Simulation summary

We ran r2SCAN on an O atom (bonded to 3 Ga; 3.28 Å from the defect) at an O vacancy (charge +2; the missing O was bonded to 3 Ga; nearest metals Ga at 2.0 Å, Ga at 2.2 Å, Ga at 2.4 Å, Zn at 3.1 Å and Ga at 3.1 Å) in amorphous Ga-Zn oxide (Ga:Zn = 2:1) (remark: not checked against measurements; a learned potential made the glass; without the cell's charged background, about 0.2 eV higher per unit of positive charge; with the core hole its sign may differ) and found that its O 1s BE shift (initial state only) vs. mean O BE of the defect-free film is 0.26 eV and its O 1s BE shift (initial state only, same atom, defective minus pristine) is 0.49 eV.
We ran r2SCAN on an O atom (bonded to 1 In, 1 Ga and 1 Zn; 3.73 Å from the defect) at an O vacancy holding two H (charge 0; as two H on metals; the missing O was bonded to 2 Ga and 1 Zn; nearest metals Zn at 1.8 Å, Ga at 2.0 Å, Ga at 2.2 Å, In at 3.6 Å and Zn at 3.7 Å) in a-InGaZnO4 obtained at a quenching rate of 270 K ps⁻¹ (remark: not checked against measurements; a learned potential made the glass; includes a lasting rearrangement of the glass; with the core hole its sign may differ) and found that its O 1s BE shift (initial state only) vs. mean O BE of the defect-free film is 0.18 eV and its O 1s BE shift (initial state only, same atom, defective minus pristine) is -0.08 eV.
When an O atom (neighbours In at 2.05 Å (which has 5 O), In at 2.17 Å (5 O), In at 2.18 Å (6 O), In at 2.26 Å (6 O); 3.9 Å from the defect) at interstitial H (charge -1; as H on metal; nearest metals In at 1.8 Å, In at 1.9 Å, Ga at 3.1 Å, Ga at 3.3 Å and In at 3.3 Å) in amorphous multicomponent oxide with In, Ga and Zn cations in a mole ratio of 10:1:1 is calculated with r2SCAN (remark: not checked against measurements; a learned potential made the glass; usually not the lowest form at this charge; includes a lasting rearrangement of the glass; without the cell's charged background, about 0.2 eV higher per unit of positive charge; with the core hole its sign may differ), the O 1s BE shift (initial state only) vs. mean O BE of the defect-free film is 0.20 eV and the O 1s BE shift (initial state only, same atom, defective minus pristine) is -0.49 eV.
When an O atom (bonded to 2 Ga and 1 Zn; 3.72 Å from the defect) at interstitial H (charge -1; as a hydroxyl; nearest metals Ga at 2.4 Å, Zn at 2.6 Å, In at 3.0 Å, Ga at 3.1 Å and Zn at 3.3 Å) in amorphous In-Ga-Zn oxide (In:Ga:Zn = 1:3:2) is calculated with r2SCAN (remark: not checked against measurements; a learned potential made the glass; metals trap two of the electrons, and in HSE06 such forms are almost never as stable as charge +1; includes a lasting rearrangement of the glass; without the cell's charged background, about 0.2 eV higher per unit of positive charge; with the core hole its sign may differ), the O 1s BE shift (initial state only) vs. mean O BE of the defect-free film is 0.44 eV and the O 1s BE shift (initial state only, same atom, defective minus pristine) is 0.22 eV.
When an O atom (bonded to 3 Ga; 2.92 Å from the defect) at an O vacancy holding one H (charge +1; as H on metal; the missing O was bonded to 3 Ga; nearest metals Ga at 1.8 Å, Ga at 2.0 Å, Ga at 2.3 Å, Ga at 3.1 Å and Ga at 3.2 Å) in Ga2O3 with an amorphous structure is calculated with r2SCAN (remark: not checked against measurements; a learned potential made the glass; without the cell's charged background, about 0.2 eV higher per unit of positive charge; with the core hole its sign may differ), the O 1s BE shift (initial state only) vs. mean O BE of the defect-free film is -0.43 eV and the O 1s BE shift (initial state only, same atom, defective minus pristine) is -0.48 eV.
When an O atom (bonded to 2 In, 1 Ga and 1 Zn; 3.96 Å from the defect) at interstitial H (charge +1; as a hydroxyl; nearest metals Ga at 2.3 Å, Zn at 2.4 Å, Ga at 2.5 Å, Ga at 2.9 Å and In at 3.3 Å) in amorphous In-Ga-Zn oxide (In:Ga:Zn = 2:1:2) is calculated with r2SCAN (remark: not checked against measurements; a learned potential made the glass; includes a lasting rearrangement of the glass; without the cell's charged background, about 0.2 eV higher per unit of positive charge; with the core hole its sign may differ), the O 1s BE shift (initial state only) vs. mean O BE of the defect-free film is -0.18 eV and the O 1s BE shift (initial state only, same atom, defective minus pristine) is 0.01 eV.
When an O atom (bonded to 3 In; 3.38 Å from the defect) at an O vacancy (charge +2; the missing O was bonded to 4 In; nearest metals In at 2.4 Å, In at 2.5 Å, In at 2.6 Å, In at 3.1 Å and In at 3.2 Å) in amorphous In-Ga-O with In:Ga = 3:1 is calculated with r2SCAN (remark: not checked against measurements; a learned potential made the glass; includes a lasting rearrangement of the glass; without the cell's charged background, about 0.2 eV higher per unit of positive charge; with the core hole its sign may differ), the O 1s BE shift (initial state only) vs. mean O BE of the defect-free film is -0.20 eV and the O 1s BE shift (initial state only, same atom, defective minus pristine) is 0.07 eV.
We ran r2SCAN on an O atom (bonded to 2 In, 1 Ga and 1 Zn; 2.82 Å from the defect) at an O vacancy (charge 0; the missing O was bonded to 1 In, 1 Ga and 1 Zn; nearest metals Ga at 1.5 Å, In at 1.7 Å, Zn at 2.3 Å, In at 3.2 Å and Zn at 3.4 Å) in amorphous multicomponent oxide with In, Ga and Zn cations in a mole ratio of 4:2:3 (remark: not checked against measurements; a learned potential made the glass; with the core hole its sign may differ) and found that its O 1s BE shift (initial state only) vs. mean O BE of the defect-free film is 0.32 eV and its O 1s BE shift (initial state only, same atom, defective minus pristine) is -0.19 eV.
We ran r2SCAN on an O atom (bonded to 2 In, 1 Ga and 1 Zn; 2.71 Å from the defect) at an O vacancy (charge +2; the missing O was bonded to 3 In; nearest metals In at 2.2 Å, In at 2.5 Å, Ga at 2.7 Å, Zn at 2.7 Å and Zn at 2.8 Å) in amorphous In-Ga-Zn oxide (In:Ga:Zn = 2:1:1) (remark: not checked against measurements; a learned potential made the glass; includes a lasting rearrangement of the glass; without the cell's charged background, about 0.2 eV higher per unit of positive charge; with the core hole its sign may differ) and found that its O 1s BE shift (initial state only) vs. mean O BE of the defect-free film is 0.11 eV and its O 1s BE shift (initial state only, same atom, defective minus pristine) is 0.34 eV.
We ran r2SCAN on an O atom (bonded to 2 Ga and 2 Zn; 3.00 Å from the defect) at an O vacancy (charge 0; the missing O was bonded to 1 In, 2 Ga and 1 Zn; nearest metals Ga at 1.6 Å, Ga at 1.7 Å, Zn at 1.8 Å, In at 2.8 Å and Ga at 3.2 Å) in amorphous In-Ga-Zn oxide (In:Ga:Zn = 1:3:6) (remark: not checked against measurements; a learned potential made the glass; with the core hole its sign may differ) and found that its O 1s BE shift (initial state only) vs. mean O BE of the defect-free film is 0.33 eV and its O 1s BE shift (initial state only, same atom, defective minus pristine) is 0.02 eV.
When an O atom (bonded to 2 In, 1 Ga and 1 Zn; 3.02 Å from the defect) at an O vacancy holding one H (charge +1; as H on metal; the missing O was bonded to 1 In, 1 Ga and 2 Zn; nearest metals In at 2.0 Å, Zn at 2.3 Å, Zn at 2.4 Å, Ga at 2.7 Å and Zn at 3.5 Å) in amorphous multicomponent oxide with In, Ga and Zn cations in a mole ratio of 1:1:2 is calculated with r2SCAN (remark: not checked against measurements; a learned potential made the glass; includes a lasting rearrangement of the glass; without the cell's charged background, about 0.2 eV higher per unit of positive charge; with the core hole its sign may differ), the O 1s BE shift (initial state only) vs. mean O BE of the defect-free film is 0.34 eV and the O 1s BE shift (initial state only, same atom, defective minus pristine) is 0.06 eV.
We ran r2SCAN on an O atom (bonded to 2 In and 1 Zn; 3.47 Å from the defect) at an O vacancy holding one H (charge -1; as H on metal; the missing O was bonded to 2 In and 1 Zn; nearest metals In at 1.6 Å, In at 2.1 Å, In at 2.2 Å, Zn at 2.6 Å and Zn at 3.1 Å) in amorphous In-Ga-Zn oxide (In:Ga:Zn = 3:1:1) (remark: not checked against measurements; a learned potential made the glass; it may ionize in a larger cell; metals trap two of the electrons, and in HSE06 such forms are almost never as stable as charge +1; without the cell's charged background, about 0.2 eV higher per unit of positive charge; with the core hole its sign may differ) and found that its O 1s BE shift (initial state only) vs. mean O BE of the defect-free film is -0.27 eV and its O 1s BE shift (initial state only, same atom, defective minus pristine) is 0.17 eV.